Calculated properties

We ran G0W0 with spin-orbit coupling on PbBi4Si5O18 (Pm) and found that its theoretical band gap Eg is 4.15 eV.
When Na2GeS3 (#14) is calculated with HSE06 hybrid DFT, the theoretical band gap Eg is 3.68 eV.